First-principles data

Task: estimate the RPBE//rev-vdW-DF2 result for the Ta(CH3O)* ⟶ Ta* + CH3O* dissociation on the Si-terminated (10-12) facet of TaSi2 (remark: the saddle has no imaginary mode on a rigid slab; the barrier may be too low, as DFT didn't follow the whole path).
Answer: activation barrier relative to the adsorbed reactant 2.11 eV

Q: What does r2SCAN+rVV10 give for 4-layer MoS2 with AbA BcB CaC BcB stacking (sites lettered from the bottom, anions in capitals) (remark: not checked against measurements)?
A: The layer-resolved CBM weight (layer 1, numbered bottom to top) is 100 %, the layer-resolved CBM weight (layer 2, numbered bottom to top) is 0.00 %, the layer-resolved CBM weight (layer 3, numbered bottom to top) is 0.00 % and the layer-resolved CBM weight (layer 4, numbered bottom to top) is 0.00 %.

Q: What does binary-encounter-Bethe (BEB) theory on Hartree-Fock orbitals with an ωB97M-V threshold give for gaseous GeH3(NHtBu) (name: (tert-butylamino)germane) (remark: not checked against measurements)?
A: The maximum total electron ionization cross section σ_max is 17.2 Å² and the electron energy at the peak of the ionisation cross section is 72 eV.

Task: estimate the r2SCAN+rVV10 with PBEsol's Born charges and ε∞ result for zinc- and fluorine-doped TiO2 anatase (1 Zn in place of titanium and 2 F in place of oxygen in 8 formula units) (lowest arrangement found, stress-free, space group P-42m, the ideal anatase cell's axes a ≤ b, single domain at 0 K and fixed strain) (remark: this method missed its lab check).
Answer: Tr(ε_static)/3 45.9, total (electronic + ionic) dielectric constant along a 56.8, zero-frequency dielectric constant for E ∥ b 56.8 and zero-frequency relative permittivity for E ∥ c 24.0

Q: What does rev-vdW-DF2 give for an ordered monolayer of the thiol C6HF5S (R-SH → RS* + H*, R = pentafluorophenyl, H* on a surface anion) on bare (0001)-oriented α-Al2O3 substrate (2.04 molecules per nm², 2 per cell) (remark: this kind of calculation missed its lab check; such changes were mostly too negative; a surface atom has sunk, which raises the work function, and another form may be as low)?
A: The ΔΦ (vacuum level shift, no band bending) is 1.00 eV.

Q: What does scalar-relativistic r2SCAN give for an isolated pair of neutral Al and Ag atoms (lowest electronic state found, classical scattering by the repulsive part of the potential, Ag striking Al at rest, by laboratory energy) (remark: not checked against measurements)?
A: The nuclear stopping power per unit atomic number density at 500 eV is 584 eV Å², the nuclear stopping power per unit atomic number density at 1499 eV is 1080 eV Å², the nuclear stopping power per unit atomic number density at 4998 eV is 1790 eV Å² and the nuclear stopping power per unit atomic number density at 14994 eV is 2570 eV Å².

Task: estimate the RPBE result for Pd migration by the vacancy mechanism in Cu [Fm-3m] (path: the lowest for long-range travel, on Cu's site, paired with a vacancy of Cu) (remark: a rival form or path lies close; the same calculation in PBEsol missed its lab check).
Answer: minimum eigenvalue of ΔPij = Pij(saddle) − ⟨Pij(ground state)⟩, averaged over orientations, P being the elastic dipole tensor (positive for expansion) -2.7 eV, intermediate principal component of the activation elastic dipole, saddle point minus orientation-averaged ground state (positive if it expands the crystal) 0.7 eV and max. principal value of the migration dipole tensor, transition state minus orientational average of the ground state (> 0 for expansion) 4.9 eV

Q: What does RPBE//r2SCAN+rVV10 give for the reaction O-H* + MoO2Cl2 → O-MoO2Cl* + HCl (first ligand exchange) on hydroxylated m-HfO2(-111) with 2.3 terminal and 2.3 bridging OH groups per nm² (1.31 nm² cell) (remark: not checked against measurements)?
A: The E_ads before reaction (negative = bound) is -0.28 eV, the reaction energy from separated reactants to separated products is -0.12 eV, the overall reaction energy at the best site found, separated reactants to separated products is -0.49 eV, the energy of the adsorbed products relative to the separated reactants, before desorption is -0.05 eV and the energy required to desorb the gaseous product is -0.07 eV.

Q: What does HISS give for interstitial F in amorphous In-Zn-O with an In/Zn atomic ratio of 2/1 (at a site where it rests at charge -1 as a fluoride ion, with F bonded to Zn at 1.99 Å, Zn at 2.17 Å, In at 2.55 Å, Fermi level at the conduction band minimum, against ½F2) (remark: a learned potential made the glass; not checked against measurements; one site in one model)?
A: The defect formation energy, q = -1 is -3.50 eV.

Task: estimate the HSE06 on r2SCAN geometries result for β-Ga2O3 (C2/m) with I on 2.78% of the O sites (1.6×10²¹ cm⁻³) (periodic array of neutral dopants, site beside 3 Ga (1 of them tetrahedral), at the undoped r2SCAN lattice, no spin-orbit coupling) (remark: not checked against measurements; forms that distort the whole host were lower).
Answer: EV(doped) − EV(undoped) with the host cores aligned -0.123 eV, VBM spectral weight 73 %, atom-projected weight of I at the valence band edge EV 1.5 %, dopant-induced CB edge shift (host-core reference) -0.128 eV, remaining spectral weight at the bottom of the conduction band 92 % and I character at the bottom of the conduction band 1.6 %

Q: What does HSE06 + transition-state theory with a kT/h prefactor give for a Si dangling bond (backed by two Si and one O) near the interface of HfO2 on Si(001) (0.6 Å into the Si from interface 2, the lower (001) face of Si against HfO2, total charge 0, reaction: Si-H + H′2 → Si-H′ + HH′) (remark: one path at one site in one model; the reactants have a lower arrangement; this method missed its lab check)?
A: The log10(kf/s⁻¹) with zero-point energy correction at 125 °C is -7.9 and the log10(kf/s⁻¹) with zero-point energy correction at 400 °C is 0.8.

Q: What does PBE0-D3(BJ)//ωB97X-D3(BJ) give for the ligand redistribution Pt(CH2CHCH2)2(g) + SiH2Cl2(g) → Pt(CH2CHCH2)Cl(g) + SiH2ClCH2CHCH2(g) (remark: not checked against measurements)?
A: The enthalpy of the singlet transition state for step 2 of 2 relative to the separated reactants at 298 K is 73.1 kJ mol⁻¹.

Task: estimate the HSE06 on r2SCAN+rVV10 geometries result for zinc blende GaN doped with 41.7% Gd on the cation sites (stress-free, one quasi-random Ga28Gd20N48 cell) (remark: not checked against measurements).
Answer: energy relative to the wurtzite phase 76.3 meV per formula unit

Q: What does RPBE//rev-vdW-DF2 give for the reaction MoO2NCl* → MoO2N* + Cl* on Mo/N-terminated β-Mo2N(001)?
A: The activation barrier relative to the adsorbed reactant is 0.12 eV.

Task: estimate the HSE06 ΔSCF on r2SCAN+rVV10 geometries result for an N atom (bonded to 2 C and Zr, and to In of the surface) of intact adsorbed Zr(NMe2)4 on clean amorphous InGaZnO4 (coverage 0.86 per nm²) (remark: its lab check passed, but had no case like this; one small patch, and a learned potential made the glass; partly dissociated, with a bond stretched by over 18%).
Answer: nitrogen 1s ionisation energy referred to the adsorbate-free surface's vacuum level after calibration against a single measured line 403.94 eV

Q: What does CCSD(T)//ωB97X-D3(BJ) give for gaseous Mo(CO)(CNMe) (name: carbonyl(methyl isocyanide)molybdenum) (remark: not checked against measurements)?
A: The VDE (anion) is 1.64 eV.

Task: estimate the PBEsol on HSE06 geometries result for an O vacancy (charge 0; 1.7 Å into the amorphous SiO2 from the interface at the C face (000-1) of 4H-SiC; nearest its centre are Si at 1.5 Å, Si at 1.5 Å and O at 2.3 Å) in a stack of SiO2 on polar 4H-SiC surfaces (remark: atoms' shifts narrowly missed their lab check; one small model of the interface).
Answer: defect-induced Si 2p XPS binding energy shift in the initial-state approximation for the one atom of the lower-valued of 2 types located 1.5 Å from the center of the defect -0.13 eV, initial-state Si 2p BE shift due to the defect for the atom with the higher of 2 distinct values 1.5 Å from its center -0.02 eV, O 1s ΔBE due to the defect (initial state, single atom, r = 2.3 Å from the defect centre) 0.15 eV, O 1s ΔBE due to the defect (initial state, single atom, r = 2.5 Å from the defect centre) 0.27 eV, mean defect-induced chemical shift of the oxygen 1s binding energy (initial state, 2 atoms at 2.7 Å from the defect centre) -0.06 eV and defect-induced C 1s XPS binding energy shift in the initial-state approximation for the one atom of the lower-valued of 2 types located 2.9 Å from the center of the defect -0.04 eV

Q: What does PBEsol ΔSCF on r2SCAN geometries give for the S_O–F_O complex in zinc monoxide (charge +1, atom: Zn with 2 O at 1.91 Å, 1 F at 2.17 Å and 1 S at 2.22 Å, 2.2 Å from the defect) (remark: such values missed their lab check, which had only other elements)?
A: The Zn 2p core-level binding energy shift from the defect-free crystal is 1.02 eV.

Q: What does TASK give for interstitial H near the interface of SiO2 on Si0.75Ge0.25(001) strained to Si (0.9 Å into the Si0.75Ge0.25 from interface 2, bonded to 2 Si at charge +1, bonded to 1 Si at charge -1) (remark: one site in one model; the same calculation in HSE06 missed its lab check)?
A: The thermodynamic charge transition level ε(+1/-1) referenced to the Si0.75Ge0.25 valence band maximum is 0.43 eV.

Q: What does optB88-vdW//rev-vdW-DF2 give for an adlayer of atomic Mo on Mo/Si-terminated tetragonal MoSi2(110) (1.25 nm² cell) (remark: not checked against measurements; at best metastable in rev-vdW-DF2)?
A: The average formation energy per adsorbed species at 17.6 per square nanometre, referred to solid molybdenum is 0.75 eV.

Q: What does r2SCAN+rVV10 give for the reaction Ru(PhEt)(Et-chd·H)* + H2 → RuH(PhEt)(Et-chd·H)* + H* (with that H on an atom that held the fragment) on a-TiO2 surface terminated by OH (4.1 nm⁻²), with Ru(PhEt)(Et-chd) anchored through Ru to the O of a surface O-H group whose H has moved to the Et-chd ligand (1.46 nm² cell) (remark: not checked against measurements; a lower path may exist; one patch of a glass that a learned potential made; the precursor's own reaction is doubtful)?
A: The energy barrier with respect to the adsorbed state is 1.15 eV and the transition-state level, with the zero of energy at the separated reactants is 1.06 eV.

Q: What does a mean-field microkinetic model on RPBE//rev-vdW-DF2 (worse than guessing on published processes) give for the RuO4/SiH4 thermal ALD process for Ru on Ru(10-15) (doses: 10 Pa for 2 s then 100 Pa for 10 s, with 5 s purges) (remark: this model missed its lab check; every site acts as a step edge in the model; saturation is unsure, as dense layers rebuild the surface; etching, with solid SiO2 favoured; that may be false, as this functional puts deposition too far uphill)?
A: The net Ru growth per cycle at 200 °C is -0.16 atoms/nm².

Task: estimate the DD-r2SCAN result for Rh_Ga in beta-gallium sesquioxide (in its lowest form at each charge) (remark: not checked against measurements).
Answer: relaxation volume of the defect with charge +1, electron chemical potential at the VBM 1.4 Å^3 and relaxation volume in charge state +1 with the Fermi level at the conduction band minimum 8.6 Å^3

Task: estimate the DFT-r2SCAN result for slip by [010] on (101) in PtGe [Pnma] (between atomic planes 1.60 Å apart, axes b < a < c) (remark: not checked against measurements).
Answer: unstable stacking fault energy γ_usf with in-plane relaxation also allowed 499 mJ/m² and fractional slip displacement at the energy maximum, with lateral as well as normal relaxation 0.29